First-principles data

formula, symmetry, case, functional, upper cut-off frequency enclosing 50% of the integrated spectral thermal conductivity κ(ω) for 100 nm grains [1/cm], upper cut-off frequency enclosing 90% of the integrated spectral thermal conductivity κ(ω) for 100 nm grains [1/cm]
iron(II) oxide (FeO), "C2/c, No. 15", at 600 K, r²SCAN+U, 118, 265
In2SeS2, "I4_1md, No. 109", at 300 K, r²SCAN+rVV10, 33, 143
La3YFe4O12, "Pm, No. 6", at 600 K, r²SCAN+U, 65, 281
CuAl5Se8, "P-42m, No. 111", at 600 K, r2SCAN meta-GGA, 48, 111
Ca2LaNbO6, "R3, No. 146", at 300 K, r2SCAN meta-GGA, 58, 222
praseodymium indate (PrInO3), "Pnma, No. 62", at 600 K, r2SCAN meta-GGA, 61, 368
CdIn2GeAs4, "I-42m, No. 121", at 600 K, r²SCAN+rVV10, 42, 110
CaAs, P-62m, at 600 K, r²SCAN+rVV10, 72, 162
Tl2Hg3S4, C2/c, at 300 K, r²SCAN+rVV10, 23, 130
BaSrGa4O8, Imm2, at 300 K, r2SCAN meta-GGA, 56, 252
SrGe3S4, "Pm, No. 6", at 600 K, r2SCAN meta-GGA, 60, 150
Sn3(P2O7)2, "P2_1/c, No. 14", at 300 K, r2SCAN meta-GGA, 39, 180
Ni2GaSbO6, R3, at 300 K, r²SCAN+U, 105, 228
antimony selenoiodide (SbSeI), "Pnma, No. 62", at 300 K, r²SCAN+rVV10, 37, 110
SrCaCoN2, "C2/m, No. 12", at 300 K, r2SCAN meta-GGA, 73, 147
Ca2PdF6, Cmce, at 600 K, r2SCAN meta-GGA, 71, 227
CuInW2O8, C2/c, at 300 K, r2SCAN meta-GGA, 63, 316
ullmannite-type BiIrSe, -, at 600 K, r2SCAN meta-GGA, 55, 92
Sr3RuO6, "R-3, No. 148", at 600 K, r2SCAN meta-GGA, 52, 162
RhOF, Pmmn, at 600 K, r²SCAN+rVV10, 139, 250
Rb3BAs2, C2/c, at 300 K, r²SCAN+rVV10, 31, 75
BaLa2Ta2N6, "I4/mmm, No. 139", at 600 K, r2SCAN meta-GGA, 103, 477
lanthanum sulfide (La2S3), "Pnma, No. 62", at 600 K, r²SCAN+rVV10, 58, 134
Ruddlesden–Popper Ba3Sn2O7, -, at 300 K, r2SCAN meta-GGA, 84, 299